formula	symmetry	case	theory	remark	result
Zr4C2O	P-1	N substituting for C, 1 in 10	TM	-	density of states within about 0.4 eV of the Fermi level 0.357 states/eV per atom
tetragonal Li₂CaHfF₈	#82	point defect O_F (next to 1 Hf and 1 Li), 1/32 substitution	HSE06	-	lattice constant a 5.125 Å; lattice constant c 10.54 Å; mean distance from the doped site to its 2 nearest neighbours 2.027 Å; change in volume per atom 0.349 %
tetragonal Sc₅CoAg₄(110) surface	#123	film thickness 6.9 Å	r²SCAN+rVV10	doubtful	net moment 0.08 μB/atom
tetragonal RbCuMnS₂	#119	-	HLE17	-	net moment 1.00 μB/atom